{"compound": "Au5Ba", "space_group": "P6/mmm", "method": "r²SCAN+rVV10", "remark": "doubtful: it includes the strain energy of another functional's geometry", "formation enthalpy [eV/atom]": -0.35}
{"compound": "niobium diboride", "space_group": "R-3m", "observed": "NbB2 (P6/mmm): formation enthalpy = -59 kcal/mol (298 K)", "method": "r2SCAN", "formation enthalpy [eV/atom]": -0.69}
{"compound": "Ir4Li3MgZn4", "space_group": "Cm", "method": "r2SCAN", "formation enthalpy [eV/atom]": -0.23}
{"compound": "In4Al3P4As3", "space_group": "R3m", "method": "r2SCAN", "formation enthalpy [eV/atom]": -0.48}
{"compound": "Hg2ZnTe3", "space_group": "Immm", "method": "SevenNet-0 (machine-learned potential)", "formation enthalpy [eV/atom]": -0.09}
{"compound": "AgCdCuY", "space_group": "F-43m", "method": "MACE-MPA-0 (machine-learned potential)", "formation enthalpy [eV/atom]": -0.24}
{"compound": "ordered AgSn0.5Ge0.5SiP3", "space_group": "P1", "system": "ordered P1 structure with 43% unlike-atom pairs", "method": "r²SCAN-L", "remark": "doubtful: it includes the strain energy of another functional's geometry", "formation enthalpy [eV/atom]": -0.05}
{"compound": "CoTa", "space_group": "Pnma", "method": "rSCAN", "remark": "doubtful: it includes the strain energy of another functional's geometry", "formation enthalpy [eV/atom]": -0.15}
{"compound": "Cd2Se3Sn", "space_group": "P-3m1", "method": "MACE-MPA-0 (machine-learned potential)", "formation enthalpy [eV/atom]": -0.47}
{"compound": "Mg2TiHg", "space_group": "P4/mmm", "method": "MACE-MPA-0 (machine-learned potential)", "formation enthalpy [eV/atom]": -0.05}
{"compound": "C14H24Sn2", "space_group": "C2/m", "method": "rVV10", "formation enthalpy [eV/atom]": -0.06}
{"compound": "CoFe5Pd6", "space_group": "Immm", "method": "PET-OMat-S (machine-learned potential)", "formation enthalpy [eV/atom]": -0.05}
{"compound": "Hf2Se4TaTe2", "space_group": "C2/m", "method": "HSE06+D3(BJ)", "remark": "doubtful: it includes the strain energy of another functional's geometry", "formation enthalpy [eV/atom]": -1.08}
{"compound": "BePb2Se4Zn", "space_group": "Pmmm", "method": "PBEsol", "formation enthalpy [eV/atom]": -0.20}
{"compound": "niobium disulphide", "space_group": "P6_3/mmc", "observed": "NbS2 (phase not stated): formation enthalpy = -356 kJ/mol (298.15 K)", "method": "optB88-vdW", "remark": "doubtful: it includes the strain energy of another functional's geometry", "formation enthalpy [eV/atom]": -1.30}
{"compound": "Ni5GaSi", "space_group": "P4/mmm", "method": "WC", "remark": "doubtful: it includes the strain energy of another functional's geometry", "formation enthalpy [eV/atom]": -0.34}
{"compound": "CdCl2", "system": "sheet", "method": "BLYP", "formation enthalpy [eV/atom]": -1.13}
{"compound": "Ta3Nb2C5", "space_group": "Immm", "method": "r²SCAN+SOC", "remark": "doubtful: it includes the strain energy of another functional's geometry", "formation enthalpy [eV/atom]": -0.72}
{"compound": "CoRu2Ta", "space_group": "Pmm2", "method": "optB88-vdW", "remark": "doubtful: it includes the strain energy of another functional's geometry", "formation enthalpy [eV/atom]": -0.21}
{"compound": "Sc6Se5", "space_group": "C2/m", "method": "r2SCAN", "formation enthalpy [eV/atom]": -1.63}
{"compound": "Ba2LiO6Pt", "space_group": "P4/mmm", "method": "PBEsol", "formation enthalpy [eV/atom]": -1.51}
{"compound": "GePb4Se5", "space_group": "I4", "method": "optB88-vdW", "remark": "doubtful: it includes the strain energy of another functional's geometry", "formation enthalpy [eV/atom]": -0.54}
{"compound": "Ag2CuIn", "space_group": "P3m1", "method": "PET-MAD-S 1.6 (machine-learned potential)", "formation enthalpy [eV/atom]": 0.11}
{"compound": "HfAl2C2", "space_group": "P3m1", "method": "PET-OMat-S (machine-learned potential)", "formation enthalpy [eV/atom]": -0.18}
{"compound": "Au2In", "space_group": "C2/m", "method": "PBEsol", "formation enthalpy [eV/atom]": -0.12}
{"compound": "HfV2SnS8", "space_group": "P2/m", "method": "HSE06+D3(BJ)", "remark": "doubtful: the cell isn't fully relaxed", "formation enthalpy [eV/atom]": -1.11}
{"compound": "Al3Ni5", "space_group": "Cmmm", "method": "PBEsol", "formation enthalpy [eV/atom]": -0.58}
{"compound": "Ca2NiO3F", "space_group": "P4/nmm", "method": "LDA", "remark": "doubtful: it includes the strain energy of another functional's geometry", "formation enthalpy [eV/atom]": -2.77}
{"compound": "AlMg3", "space_group": "I4/mmm", "method": "PBEsol", "formation enthalpy [eV/atom]": 0.02}
{"compound": "chromium ditelluride", "space_group": "Pnnm", "method": "PBEsol", "remark": "not the ground state", "formation enthalpy [eV/atom]": -0.15}
{"compound": "NbO6Pb2Sc", "space_group": "P4/mmm", "method": "r2SCAN", "formation enthalpy [eV/atom]": -2.52}
{"compound": "Au2BaP2", "space_group": "I4/mmm", "method": "PET-OMat-S (machine-learned potential)", "formation enthalpy [eV/atom]": -0.46}